Simulation summary

[PBEsol ΔSCF on r2SCAN+rVV10 geometries] amorphous HfO₂ surface at a coverage of 6.7 F atoms per nm², F atom (bonded to 2 Hf of the surface) of reacted F2 (split into 2 × F (on Hf)), surface concentration Γ = 0.84 nm⁻² (remark: its lab check passed, but had no case like this; one small patch, and a learned potential made the glass; the surface is metastable, as it has a lower form; other products may be lower): F 1s binding energy (referenced to the vacuum level of the adsorbate-free surface, calibrated to one measured line) = 690.09 eV
[r2SCAN ΔSCF on r2SCAN+rVV10 geometries] partially F-terminated AlN(0001) (three F to every four top Al atoms), surface F atom (bonded to H and Al; level with the adsorbate-free surface's top heavy atom) beside intact adsorbed HF, surface concentration Γ = 1.00 nm⁻² (remark: its lab check passed, but had no case like this; the slab has an unscreened polarization field; partly dissociated, with a bond stretched by over 18%; the slab's own field lowers the top's lines by roughly 0.55 eV against the substrate's; a bond of the surface opens): F 1s binding energy (referenced to the vacuum level of the adsorbate-free surface, calibrated to one measured line) = 693.14 eV